Calculated properties

Q: What does DFT-r2SCAN give for the C-C pair ($\mathrm{C_{O}}$–$\mathrm{C_{O}}$) in monoclinic hafnium oxide (q = -2, 4-fold and 3-fold coordinated O sites, host O–Hf bond lengths 2.14–2.25 Å and 2.04–2.14 Å, respectively) (remark: such values missed their lab check, which had only other elements; the frozen core may make Hf's shifts 10 to 20% too large)?
A: The hafnium 4f initial-state core-level shift (CLS) in binding energy with respect to the pristine crystal, for the one atom with the lower value among 2 inequivalent types 2.0 Å from the center of the defect is -1.62 eV, the Hf 4f BE(defective) − BE(pristine), initial state only, single atom, higher-valued of 2 kinds of site at 2.0 Å from the defect centre is -1.32 eV, the Hf 4f binding energy shift relative to defect-free bulk in the initial-state approximation (single atom 2.4 Å from the defect centre) is -0.64 eV, the Hf 4f binding energy shift relative to defect-free bulk in the initial-state approximation (single atom 2.8 Å from the defect centre) is -0.75 eV and the Hf 4f binding energy shift relative to defect-free bulk in the initial-state approximation (single atom 2.9 Å from the defect centre) is -0.45 eV.